{"compound": "LuGa3O6", "space_group": "Cm", "system": "+2.4% equibiaxial strain in (010), other strain components zero", "method": "DFT (PBE)", "strain energy [meV atom⁻¹]": 12.69, "mean in-plane stress σ_∥ (positive = tensile) [GPa]": 7.002}
{"compound": "CaCu2O2", "space_group": "I4_1/amd", "system": "ε_[110] = -0.8%, uniaxial", "method": "DFT-LDA", "strain energy [meV atom⁻¹]": 0.172, "uniaxial stress (+ tensile, − compressive) [GPa]": -0.568}
{"compound": "MgScAlO4", "space_group": "R3m", "system": "+1.6% uniaxial strain along [11-20]", "method": "DFT (PBEsol)", "strain energy [meV atom⁻¹]": 1.528, "uniaxial stress (+ tensile, − compressive) [GPa]": 2.968}
{"compound": "cubic SrF2", "space_group": "Fm-3m", "system": "-0.8% biaxial strain in the (110) plane", "method": "DFT (PBEsol)", "strain energy [meV atom⁻¹]": 1.046, "mean in-plane stress σ_∥ (positive = tensile) [GPa]": -1.034}
{"compound": "In7AlP3Sb5", "space_group": "P3m1", "system": "+2.4% biaxial strain in the (0001) plane, other dimensions held", "method": "DFT (PBEsol)", "strain energy [meV atom⁻¹]": 10.78, "mean in-plane stress σ_∥ (positive = tensile) [GPa]": 2.567}
{"compound": "Y3In2Al2GaN8", "space_group": "Cm", "system": "+2.4% uniaxial strain along [100]", "method": "PET-OMAD-S (machine-learned potential)", "strain energy [meV atom⁻¹]": 5.439, "uniaxial stress (+ tensile, − compressive) [GPa]": 5.687}
{"compound": "hawleyite (CdS)", "system": "under uniaxial strain of +3% in the [001] direction, other dimensions fixed", "method": "PET-OMAD-S (machine-learned potential)", "strain energy [meV atom⁻¹]": 5.024, "uniaxial stress (+ tensile, − compressive) [GPa]": 2.134}
{"compound": "Zn3InAlO6", "space_group": "R3m", "system": "+2% equibiaxial strain in (0001), other strain components zero", "method": "PET-OMat-S (machine-learned potential)", "strain energy [meV atom⁻¹]": 9.260, "mean in-plane stress σ_∥ (positive = tensile) [GPa]": 5.936}
{"compound": "Ruddlesden-Popper Sr2TiO4", "system": "(110) plane strained biaxially by -1%", "method": "rigid-ion Morse (force field)", "strain energy [meV atom⁻¹]": 2.319, "mean in-plane stress σ_∥ (positive = tensile) [GPa]": -2.736}
{"compound": "ordered Mg0.5Zn0.5O", "space_group": "P-4m2", "system": "(110) plane strained biaxially by -0.8%", "method": "rigid-ion Morse (force field)", "strain energy [meV atom⁻¹]": 0.345, "mean in-plane stress σ_∥ (positive = tensile) [GPa]": -0.596}
{"compound": "MgB2TiO6", "space_group": "R-3", "system": "+1.6% biaxial strain in the (11-20) plane", "method": "DFT (PBE)", "strain energy [meV atom⁻¹]": 3.772, "mean in-plane stress σ_∥ (positive = tensile) [GPa]": 4.295}
{"compound": "Ba2SnTiO6", "space_group": "Amm2", "system": "(001) plane strained biaxially by +1%", "method": "DFT (PBEsol)", "strain energy [meV atom⁻¹]": 2.494, "mean in-plane stress σ_∥ (positive = tensile) [GPa]": 3.078}